compound; system; theory; remark; result
pristine p(2×2)-reconstructed Si(100) with buckled dimers; "surface Si atom (bonded to 3 Si, and to Pt of the adsorbate; 0.3 Å below the adsorbate-free surface's top heavy atom) beside reacted Pt(MeCp)Me3 (split into C8H13Pt (on Si) and CH3 (on Si)), at a coverage of 0.85/nm²"; PBEsol ΔSCF on r2SCAN+rVV10 geometries; "its lab check passed, but had no case like this; other products may be lower"; "BE(Si 2p3/2) relative to E_vac of the surface prior to adsorption (single-line experimental calibration) 104.86 eV; silicon 2p3/2 core-electron binding energy shift (ΔCEBE) from the same level in the substrate 0.52 eV"
dried a-SiO₂ with strained, exposed Si atoms and 1.4 free OH groups per nm²; "surface Si atom (bonded to 4 O, and to O of the adsorbate; 1.0 Å below the adsorbate-free surface's top heavy atom) beside intact adsorbed AlMe2(OiPr), at a coverage of 0.69/nm²"; r2SCAN ΔSCF on r2SCAN+rVV10 geometries; "its lab check passed, but had no case like this; one small patch, and a learned potential made the glass; the surface is metastable, as it has a lower form; at best metastable, as a reacted form is lower"; "BE(Si 2p3/2) relative to E_vac of the surface prior to adsorption (single-line experimental calibration) 109.04 eV; silicon 2p3/2 core-electron binding energy shift (ΔCEBE) from the same level in the substrate 0.23 eV; initial-state Si 2p3/2 chemical shift referenced to the substrate signal 0.47 eV; Si 2p3/2 final-state shift vs. the substrate line -0.24 eV"
amorphous Si3N4 with 4.3 NH2 and 4.3 NH per nm²; Si atom (bonded to 4 Cl, and to N of the surface) of intact adsorbed SiCl4, coverage 0.86 per nm²; HSE06 ΔSCF on r2SCAN+rVV10 geometries; "its lab check passed, but had no case like this; one small patch, and a learned potential made the glass; the surface is metastable, as it has a lower form; a bond of the surface opens"; "BE(Si 2p3/2) relative to E_vac of the surface prior to adsorption (single-line experimental calibration) 106.87 eV; silicon 2p3/2 core-electron binding energy shift (ΔCEBE) from the same level in the substrate 1.60 eV"